| formula | symmetry | case | functional | remark | ⁹¹Zr isotropic hyperfine coupling constant [MHz] |
|---|---|---|---|---|---|
| HfZrO4 | Pc | Ag on Hf's site, polar orthorhombic phase, Hf and Zr in alternate (001) planes, charge 0, spin 1/2, about C1 symmetry, nucleus: Zr with 7 O at 2.02 to 2.27 Å, 2.1 Å from the atom with the most spin | PBEsol on HSE06 geometries | hardly checked against measurements for such a metal; the isotropic part is numerically unsure by about 3 MHz; the isotropic part lacks core polarization | 9.43 |
| monoclinic ZrO2 | P21/c | Ca on Zr's site next to a vacancy of O, charge +1, spin 1/2, on the O site with 3 Zr at a mean 2.09 Å, about C1 symmetry, nucleus: Zr with 7 O at 2.03 to 2.27 Å, 2.15 Å from the atom with the most spin | DD-PBE0 on HSE06 geometries | this charge is never the stable one; the isotropic part is numerically unsure by about 3 MHz; the isotropic part lacks core polarization | 9.66 |